Calculations on Ca2TlInBr5Cl (P1) with GW (G₀W₀@PBEsol) yield a calculated smallest direct gap of 5.276 eV. Calculations on cubic BNbO4 (F-43m, #216) (under biaxial strain of +2% in the (001) plane) with HSE yield a calculated smallest direct gap of 6.022 eV.